compound & case & theory & remark & core-level Hf 4f7/2 binding energy (from the vacuum level of the adsorbate-free surface, calibrated to one measured line) [eV] \\
\hline
hydroxylated monoclinic HfO$_{2}$(-111) surface (2.3 terminal OH/nm², 2.3 bridging OH/nm²) & surface Hf atom (bonded to 6 O, and to O of the adsorbate; 1.8 Å below the adsorbate-free surface's top heavy atom) beside the adsorbed product of the step O-H* + O-Hf(OMe)3* → (O)2Hf(OMe)2* + MeOH (earlier: Hf(OMe)4 monomer binds at O-H and loses OMe as MeOH), surface coverage 0.76 nm⁻² & PBEsol ΔSCF on r²SCAN+rVV10 geometries & its lab check passed, but had no case like this; its calibration, in a metal, may not carry over; the product may have lower forms; less sure for a transition metal in a compound & 21.02 \\